Computed values

## bare Co(0001) slab, surface Co atom (bonded to 9 Co, and to O and C of the adsorbate; level with the adsorbate-free surface's top heavy atom; one of 2 alike) beside the adsorbed product of the step Mo(CO)6 → Mo(CO)5* + CO*, coverage 1.19 per nm²
PBEsol ΔSCF on r²SCAN+rVV10 geometries results
remark: its lab check passed, but had no case like this; the product may have lower forms; about the mean of a spin-split line
Co 2p3/2 core-level shift with respect to the substrate line: -0.09 eV

## pristine (0001) facet of α-phase Al2O3, Co atom (bonded to 5 C and Co, and to Al of the surface) of intact adsorbed dicobalt hexacarbonyl tert-butylacetylene, coverage 0.73 per nm²
HSE06 ΔSCF on r²SCAN+rVV10 geometries results
remark: not checked against measurements; a bond of the surface opens; less sure, as electrons probably drifted into a level that the hole pulls down; less sure for a transition metal in a compound
core-level Co 2p3/2 binding-energy shift (relative to Co bonded to 5 C and Co in gaseous CCTBA): 0.45 eV

## bare CoSi2(111) slab whose topmost trilayer is Si–Co–Si, surface Co atom (bonded to 7 Si, and to W of the adsorbate; 0.3 Å below the adsorbate-free surface's top heavy atom) beside reacted WCl6 (split into Cl5W (on Co and Si) and Cl (on Si)), coverage 0.91 per nm²
PBEsol ΔSCF on r²SCAN+rVV10 geometries results
remark: its lab check passed, but had no case like this; other products may be lower
Co 2p3/2 core-level shift with respect to the substrate line: 0.28 eV

## clean TiN(100), Co atom (in C11H10Co2O5; bonded to 5 C and Co) of the adsorbed product of the step CCTBA → CO* + C11H10Co2O5* (CCTBA dissociates at its Co-C bond), coverage 0.86 per nm²
PBEsol ΔSCF on r²SCAN+rVV10 geometries results
remark: not checked against measurements; the product may have lower forms; a charge-transfer final state, so the main line may lie higher; less sure for a transition metal in a compound
core-level Co 2p3/2 binding-energy shift (relative to Co bonded to 5 C and Co in gaseous CCTBA, after adding the adsorbate-free surface's work function): -3.85 eV